DFT results

InAsO4 (space group I41/amd) by SevenNet-0 (machine-learned potential) => atomic volume 12.7 Å³ per atom
LaAu4Pd (space group F-43m) by vdW-DF2 (remark: doubtful: it includes the strain energy of another functional's geometry) => formation enthalpy -0.38 eV/atom
Al2VZn (space group I-4m2) by DFT (r2SCAN) => atomic volume 14.2 Å³ per atom
Sn3Si7 (space group R3m), on the lattice of Ge3Si7 by DFT (r2SCAN) => calculated energy gap 0.00 eV
CuPtW2 (space group Pmmm) by DFT (r2SCAN) => formation enthalpy 0.09 eV/atom
Ga2S2Se2Zn (space group C2) by HISS+SOC => harmonic mean of the directional hole effective masses 0.419 m₀, G_Hill 31.26 GPa, Young's modulus (Voigt–Reuss–Hill average) 78.00 GPa, maximum zone-centre phonon frequency ω_max of the modelled cell 358.8 cm-1, E_mix (ref. ZnGa2Se4 and ZnGa2S4, both I-42m) 4.478 meV atom⁻¹, Voigt-Reuss-Hill Poisson ratio ν_VRH 0.247
Ca2Cu2SiGe (space group P-6m2), on the lattice of Ca2Zn2SiGe by WC => density of states within about 0.2 eV of the Fermi energy 0.783 states/eV per atom
AgBiMg (space group C2/m) by hybrid DFT (HSE06) => density of states within about 0.2 eV of the Fermi energy 0.053 states/eV per atom